Computed values

According to MACE-MPA-0 (machine-learned potential), RuHfPb2O6 [Fm-3m, #225] has an arithmetic mean of the Voigt and Reuss shear moduli of 62.79 GPa, an aggregate Young's modulus Y (VRH) of 167.2 GPa, a C11 of 277.6 GPa, a C12 of 108.7 GPa, a C44 of 51.42 GPa and a ν (Hill average) of 0.331. According to SevenNet-0 (machine-learned potential), IrCo3GeSi3 [Pm] has a cell volume per atom of 12.7 Å^3/atom. As measured, Ga0.75Al0.25As (alloy, F-43m) has a band gap of 1.81 eV (film, 300 K, direct, reflectivity). At the HSE06@PBE level, Ga3AlAs4 [Cm] (-3% biaxial strain in the (010) plane) shows a theoretical energy band gap of 1.23 eV. At the HSEsol level, In3GaSe4 [I-42m] (remark: doubtful: the step to a band edge, which was taken from another method's bands, may not hold here) shows a theoretical energy band gap of 0.00 eV.